DFT results

- 1T-HfS2 in P-3m1, Cd on Hf's site, in the growth that favours it most, with chemical potentials relative to the elements of -1.42 eV for Cd and -5.1 eV for Hf: r²SCAN+rVV10 with HSE06 band edges (remark: not checked against measurements) formation energy at the VBM for charge state 0 2.86 eV, formation energy at the VBM for charge state -2 3.55 eV
- GaAlSb2 in P-4m2, Nb on Al's site, an ordered alloy, in the growth that favours it most, with chemical potentials relative to the elements of -0.81 eV for Nb and -0.37 eV for Al: r²SCAN+rVV10 with HSE06 band edges (remark: the defect may not keep this charge in a larger cell; not checked against measurements) formation energy at the VBM for charge state +2 2.73 eV